Calculated properties

amorphous InGaZnO4 of low density (5.53 g/cm³), O atom (bonded to 2 In and 1 Zn; to 3 In and 1 Zn without the defect; 2.68 Å from the defect) at an O vacancy (charge 0; the missing O was bonded to 4 In; nearest metals In at 2.0 Å, In at 2.1 Å, In at 2.5 Å, In at 2.5 Å and Ga at 3.5 Å) / r2SCAN meta-GGA (remark: such values missed their lab check; a learned potential made the glass) / ¹⁷O quadrupole coupling constant (C_Q) 4.60 MHz / asymmetry η$_Q$ of the quadrupole coupling tensor 0.53
amorphous In-Ga-Zn-O (In:Ga:Zn = 1:1:2), O atom (bonded to 1 In, 1 Ga and 1 Zn; 3.39 Å from the defect) at interstitial H (charge +1; as a hydroxyl; nearest metals In at 2.5 Å, In at 2.6 Å, Zn at 2.7 Å, In at 2.8 Å and Zn at 2.8 Å) / HSE06 on r²SCAN geometries (remark: such values missed their lab check; a learned potential made the glass) / ¹⁷O quadrupole coupling constant (C_Q) 4.27 MHz
amorphous In-Ga-Zn oxide (In:Ga:Zn = 4:2:3), O atom (bonded to 1 Ga and 2 Zn at 1.82 to 1.98 Å), defect-free, quenched sample 5 / HSE06 on r²SCAN geometries (remark: such values missed their lab check; a learned potential made the glass) / ¹⁷O quadrupole coupling constant (C_Q) 6.30 MHz